Computed values

Calculations on a calcium-on-gallium substitution complexed with a phosphorus-on-nitrogen substitution (Ca<sub>Ga</sub>–P<sub>N</sub>) in wurtzite GaN (charge 0, spin 1/2, about C3v symmetry, nucleus: Ga with 4 N at 1.96 to 1.97 Å, 3.06 Å from the atom with the most spin) with hybrid DFT (HSE06) (remark: the isotropic part lacks core polarization) yield an isotropic ⁶⁹Ga hyperfine coupling a of -11.0 MHz and an axial ⁶⁹Ga hyperfine coupling b (A∥ = a + 2b) of 0.30 MHz.
Calculations on antisite gallium on the arsenic sublattice complexed with a hydrogen interstitial (Ga<sub>As</sub>–H<sub>i</sub>) in cubic GaAs (charge 0, spin 1/2, about Cs symmetry, nucleus: Ga with 4 As at 2.45 to 2.46 Å, 6.08 Å from the atom with the most spin) with r2SCAN on HSE06 geometries (remark: the isotropic part lacks core polarization; in a test radical the isotropic part was over 25% off the all-electron value) yield an isotropic ⁶⁹Ga hyperfine coupling a of 34.3 MHz and an axial ⁶⁹Ga hyperfine coupling b (A∥ = a + 2b) of 7.62 MHz.